{"compound": "the aqueous cleavage of the Si-O bond of Si(NHSiH3)(OSiH3)(OH)-OSiH3 (a cluster model of silicon oxynitride) by HF", "system": "3 further explicit waters, etchant at 1 mol/L, an alternative to the lowest path found, associative path", "method": "LC-ωPBE-D3(BJ)/SMD//B3LYP-D4", "remark": "this method missed its lab check; a structure keeps a stray imaginary mode", "Gibbs free energy barrier at 25 °C (largest rise from the reactants or any preceding minimum) [kJ/mol]": 58.9}
{"compound": "aqueous Si-O scission with HF as the etching species (Si(OH)F₂-OSi(OH)₃ cluster for SiO₂)", "system": "microsolvated by 3 extra waters, 1 mol/L etchant, associative route, not the most favorable path found", "method": "ωB97M-V/C-PCM//B3LYP-D4", "remark": "this method missed its lab check", "Gibbs free energy barrier at 25 °C (largest rise from the reactants or any preceding minimum) [kJ/mol]": 42.3}
{"compound": "wet-etch reaction in which aqueous HF₂⁻ breaks the Si-Si bond of silicon modeled as a SiF₃-SiH₃ cluster", "system": "3 added explicit waters, c(etchant) = 1 mol/L, along the associative path", "method": "ωB97M-V/C-PCM//B3LYP-D4", "remark": "this method missed its lab check", "Gibbs free energy barrier at 25 °C (largest rise from the reactants or any preceding minimum) [kJ/mol]": 64.1, "decadic logarithm of the Eyring–Polanyi rate per bond in s⁻¹ at 25 °C with etchant at 1 mol dm⁻³": 1.6}
{"compound": "aqueous-phase Si–N bond breaking by H₃PO₄ in silicon nitride modeled by the Si(NH₂)₃-NHSiF₃ cluster", "system": "microsolvated by 3 extra waters, 1 mol/L etchant, associative route, not the most favorable path found", "method": "PBE0-D3(BJ)/SMD//B3LYP-D4", "remark": "this method missed its lab check; ωB97M-V's Si-N barriers are far below those from measured etch rates", "Gibbs free energy barrier at 25 °C (largest rise from the reactants or any preceding minimum) [kJ/mol]": 116.7}
{"compound": "aqueous cleavage of the Si-O bond of Si(OH)3-OB(OH)3⁻ (a cluster model of borosilicate glass) by water", "system": "alternative associative route rather than the lowest found, in neat water with 3 additional explicit waters", "method": "ωB97M-V/SMD//B3LYP-D4", "remark": "this method missed its lab check", "Gibbs free energy barrier at 25 °C (largest rise from the reactants or any preceding minimum) [kJ/mol]": 113.9}
{"compound": "wet-etch reaction in which aqueous HF cleaves the P-O bond of PO(OH)₂-OSi(OH)₃ (a molecular model of phosphosilicate glass)", "system": "microsolvated by 3 extra waters, 1 mol/L etchant, associative route, not the most favorable path found", "method": "ωB97M-V/SMD//B3LYP-D4", "remark": "this method missed its lab check", "Gibbs free energy barrier at 25 °C (largest rise from the reactants or any preceding minimum) [kJ/mol]": 110.9}
{"compound": "rupture of the Si–N linkage of SiF₃–NH₂ (a molecular model of silicon nitride) by HF and H₃O⁺ acting together in water", "system": "3 further explicit waters, etchant at 1 mol/L, its parts already together, a second alternative to the lowest path found, associative path", "method": "ωB97M-V/SMD//B3LYP-D4", "remark": "this method missed its lab check; rough, as a constrained structure stands in for a saddle; ωB97M-V's Si-N barriers are far below those from measured etch rates", "Gibbs free energy barrier at 25 °C (largest rise from the reactants or any preceding minimum) [kJ/mol]": 73.0}
{"compound": "aqueous-phase reaction of HF plus H₃O⁺ with the yttrium silicate model cluster Y(OH)₂(H₂O)–OSi(OH)₃ that breaks the Y–O bond", "system": "extra explicit H2O: 3, etchant: 1 M and pre-associated, path: alternative to the lowest found, first step: metal binds the incoming group", "method": "ωB97M-V/C-PCM//B3LYP-D4", "remark": "this method missed its lab check; the metal has fewer neighbors than in many solids, so may react far more easily than its film; the metal may hold too few waters; ωB97M-V's barriers on metals are below measured ones; forms with a further bridge, which can be much lower, were left out", "Gibbs free energy barrier at 25 °C (largest rise from the reactants or any preceding minimum) [kJ/mol]": 71.4}